Calculated properties

At the r2SCAN level, interstitial Ti in monoclinic HfO2 (P21/c) (charge 0) (remark: such values missed their lab check; the ground state's spin is unsure) shows an initial-state O 1s binding-energy shift from the perfect crystal (mean over 2 atoms 2.1 Å from the defect's centre, the lower in value of 2 sorts there) of 0.42 eV, an initial-state O 1s binding-energy shift from the perfect crystal (mean over 2 atoms 2.1 Å from the defect's centre, the higher in value of 2 sorts there) of 0.50 eV, an initial-state O 1s binding-energy shift from the perfect crystal (one atom 2.5 Å from the defect's centre) of 0.32 eV, an initial-state O 1s binding-energy shift from the perfect crystal (one atom 2.6 Å from the defect's centre) of 0.22 eV, an initial-state O 1s binding-energy shift from the perfect crystal (one atom 3.2 Å from the defect's centre, the lower in value of 2 sorts there) of -0.14 eV and an initial-state O 1s binding-energy shift from the perfect crystal (one atom 3.2 Å from the defect's centre, the higher in value of 2 sorts there) of -0.05 eV.